DFT results

germanium, S_Ge-C_Ge, at the measured lattice, charge +1, spin 1/2, about C3v symmetry, nucleus: Ge with 4 Ge at 2.44 to 2.46 Å, 3.52 Å from the atom with the most spin, mean of 3 alike | r²SCAN on HSE06 geometries | N↑ − N↓ in the atom's Voronoi cell: 0.037 electrons
ordered Hf0.5Zr0.5O2 (Pc), N_O-C_O, polar orthorhombic phase, Hf and Zr in alternate (001) planes, charge 0, spin 1/2, on the O site with 2 Hf and 2 Zr at a mean 2.19 Å and the O site with 2 Hf and 2 Zr at a mean 2.19 Å, about C1 symmetry, nucleus: Hf with 6 O at 2.07 to 2.22 Å and 1 C at 2.38 Å, 2.38 Å from the atom with the most spin | PBEsol on HSE06 geometries | N↑ − N↓ in the atom's Voronoi cell: 0.061 electrons
rutile tin(IV) oxide, Cu_Sn, charge 0, spin 3/2, about C2v symmetry, nucleus: Cu with 6 O at 1.92 to 2.08 Å, part of the defect and with the most spin | r²SCAN on HSE06 geometries (remark: the ground state is unsure) | N↑ − N↓ in the atom's Voronoi cell: 1.033 electrons
3C-carborundum (F-43m), Mn_Si, 3C polytype, charge 0, spin 3/2, about Cs symmetry, nucleus: Si with 4 C at 1.85 to 1.89 Å, 3.13 Å from the atom with the most spin | r²SCAN on HSE06 geometries | N↑ − N↓ in the atom's Voronoi cell: 0.026 electrons
cubic Y2O3 (Ia-3), Zn on Y's site, charge 0, spin 1/2, on the Y site with 6 O at a mean 2.28 Å, about C1 symmetry, nucleus: Zn with 4 O at 2.00 to 2.21 Å, part of the defect, 2.86 Å from the atom with the most spin | HSE06 (remark: a lower, rearranged state exists) | N↑ − N↓ in the atom's Voronoi cell: -0.003 electrons | site-projected net spin of s character (PAW sphere): -0.003 electrons | spin-up minus spin-down p occupation in the atom's PAW sphere: -0.003 electrons | integrated d spin density inside the atomic PAW sphere: 0.005 electrons
aluminium nitride, Hf_Al-C_N, charge -1, spin 1/2, about Cs symmetry, nucleus: C with 3 Al at 1.90 to 1.91 Å and 1 Hf at 2.05 Å, part of the defect, 2.05 Å from the atom with the most spin | HSE06 | N↑ − N↓ in the atom's Voronoi cell: 0.019 electrons | site-projected net spin of s character (PAW sphere): 0.001 electrons
monoclinic hafnium dioxide (P2_1/c), Ti_Hf-F_O, charge -1, spin 1, on the O site with 3 Hf at a mean 2.08 Å, about C1 symmetry, nucleus: Hf with 7 O at 2.06 to 2.25 Å, 4.0 Å from the atom with the most spin | HSE06 | N↑ − N↓ in the atom's Voronoi cell: 0.004 electrons | integrated d spin density inside the atomic PAW sphere: 0.004 electrons
β-trisilicon tetranitride, Si_N-O_N, charge -1, spin 1/2, on the N site with 3 Si at a mean 1.74 Å and the N site with 3 Si at a mean 1.74 Å, about C1 symmetry, nucleus: Si with 1 O at 1.66 Å, 2 N at 1.73 to 1.75 Å and 1 Si at 2.17 Å, 3.22 Å from the atom with the most spin | HSE06 | N↑ − N↓ in the atom's Voronoi cell: 0.017 electrons | site-projected net spin of s character (PAW sphere): 0.003 electrons | spin-up minus spin-down p occupation in the atom's PAW sphere: 0.007 electrons | integrated d spin density inside the atomic PAW sphere: 0.001 electrons
α-quartz silicon(IV) oxide (P3_221), N_O-Hf_Si, charge +1, spin 1, about C1 symmetry, nucleus: Hf with 5 O at 1.88 to 2.86 Å and 1 N at 2.33 Å, part of the defect, 2.33 Å from the atom with the most spin | PBEsol on HSE06 geometries | N↑ − N↓ in the atom's Voronoi cell: -0.022 electrons
gallium mononitride, Ru_Ga, charge -1, spin 2, about Cs symmetry, nucleus: Ru with 4 N at 2.13 to 2.16 Å, part of the defect and with the most spin | HSE06 (remark: the ground state is unsure) | N↑ − N↓ in the atom's Voronoi cell: 3.052 electrons | site-projected net spin of s character (PAW sphere): 0.011 electrons | spin-up minus spin-down p occupation in the atom's PAW sphere: 0.062 electrons | integrated d spin density inside the atomic PAW sphere: 2.642 electrons | f-projected spin magnetization within the atom's PAW sphere: 0.001 electrons
A-lanthanum(III) oxide, H_i-Al_La, charge 0, spin 1/2, about C1 symmetry, nucleus: La with 7 O at 2.33 to 2.92 Å, 3.74 Å from the atom with the most spin | r²SCAN on HSE06 geometries (remark: this charge is never the stable one; the cell is far too small for this state) | N↑ − N↓ in the atom's Voronoi cell: 0.108 electrons
indium monophosphide, V_P-Se_P, charge +1, spin 1/2, about C1 symmetry, nucleus: In with 3 P at 2.55 to 2.60 Å and 1 In at 3.14 Å, with the most spin | r²SCAN on HSE06 geometries (remark: this charge is never the stable one) | N↑ − N↓ in the atom's Voronoi cell: 0.210 electrons
gallium monoarsenide, N_As-Ga_As, charge -1, spin 1/2, about C1 symmetry, nucleus: Ga with 1 N at 2.07 Å, 1 Ga at 2.43 Å and 2 As at 2.56 to 2.59 Å, 2.43 Å from the atom with the most spin | PBEsol on HSE06 geometries | N↑ − N↓ in the atom's Voronoi cell: 0.029 electrons
elemental silicon, Se_Si-Ge_Si, charge +1, spin 1/2, about C3v symmetry, nucleus: Si with 4 Si at 2.35 to 2.36 Å, 5.78 Å from the atom with the most spin, mean of 3 alike | PBEsol on HSE06 geometries (remark: probably depends on the cell's size) | N↑ − N↓ in the atom's Voronoi cell: 0.007 electrons
gallium monophosphide, V_P-Zn_Ga, charge +1, spin 1/2, about C3v symmetry, nucleus: Ga with 4 P at 2.36 to 2.39 Å, 3.68 Å from the atom with the most spin, mean of 6 alike | PBEsol on HSE06 geometries (remark: this charge is never the stable one) | N↑ − N↓ in the atom's Voronoi cell: 0.008 electrons
monoclinic zirconium oxide, Si_Zr-Ge_Zr, charge +1, spin 1/2, about C1 symmetry, nucleus: Zr with 7 O at 2.04 to 2.27 Å, 2.25 Å from the atom with the most spin | DD-PBE0 on HSE06 geometries | N↑ − N↓ in the atom's Voronoi cell: -0.004 electrons
hafnon (hafnium(IV) silicate), V_O-La_Hf, charge +2, spin 1/2, about C1 symmetry, nucleus: Si with 4 O at 1.61 to 1.65 Å, 2.88 Å from the atom with the most spin | DD-PBE0 on HSE06 geometries (remark: the defect's images may have set the spin's place) | N↑ − N↓ in the atom's Voronoi cell: -0.004 electrons
zinc-blende Si0.5Ge0.5, H_i-Sn_Ge, an ordered alloy, charge 0, spin 1/2, about C3v symmetry, nucleus: Ge with 4 Si at 2.40 Å, 4.04 Å from the atom with the most spin, mean of 3 alike | DD-PBE0 on HSE06 geometries (remark: this charge is never the stable one; sensitive to the k-mesh) | N↑ − N↓ in the atom's Voronoi cell: 0.022 electrons
β-Ga2O3 (C2/m), Sn on Ga's site next to Zn on Ga's site, charge +1, spin 1/2, on the Ga site with 4 O at a mean 1.84 Å and the Ga site with 6 O at a mean 2.00 Å, about Cs symmetry, nucleus: Ga with 6 O at 1.88 to 2.10 Å, 4.36 Å from the atom with the most spin, mean of 2 alike | DD-PBE0 on HSE06 geometries | N↑ − N↓ in the atom's Voronoi cell: 0.000 electrons
wurtzite ZnO (P63mc), K on the Zn site, charge 0, spin 1/2, about Cs symmetry, nucleus: Zn with 4 O at 1.96 to 1.99 Å, 3.34 Å from the atom with the most spin, mean of 2 alike | HSE06 | N↑ − N↓ in the atom's Voronoi cell: -0.001 electrons
c-boron nitride, B_N, charge +1, spin 1/2, about Cs symmetry, nucleus: B with 3 B at 1.60 to 1.73 Å, part of the defect and with the most spin | HSE06 (remark: the ground state is unsure) | N↑ − N↓ in the atom's Voronoi cell: 0.360 electrons | site-projected net spin of s character (PAW sphere): 0.012 electrons | spin-up minus spin-down p occupation in the atom's PAW sphere: 0.278 electrons
indium gallium zinc oxide (P2/m), V_Ga-W_In, Ga and Zn ordered in rows, charge -1, spin 1/2, on the In site with 6 O at a mean 2.19 Å, about C1 symmetry, nucleus: Ga with 5 O at 1.79 to 2.14 Å, 3.62 Å from the atom with the most spin | r²SCAN on HSE06 geometries (remark: sensitive to the k-mesh) | N↑ − N↓ in the atom's Voronoi cell: 0.004 electrons
disilicon dinitride oxide (Cmc2_1), Al_Si-Al_Si, charge +1, spin 3/2, about C1 symmetry, nucleus: Si with 1 O at 1.61 Å and 3 N at 1.71 to 1.74 Å, 1.74 Å from the atom with the most spin, mean of 2 alike | PBEsol on HSE06 geometries (remark: not a gapped ground state in this method) | N↑ − N↓ in the atom's Voronoi cell: 0.000 electrons
tetragonal strontium titanium oxide (I4/mcm), Mn_Ti, charge -1, spin 2, about C1 symmetry, nucleus: Ti with 6 O at 1.83 to 2.04 Å, 3.91 Å from the atom with the most spin | DD-PBE0 on HSE06 geometries (remark: some of the distortion may be the host's own) | N↑ − N↓ in the atom's Voronoi cell: 0.024 electrons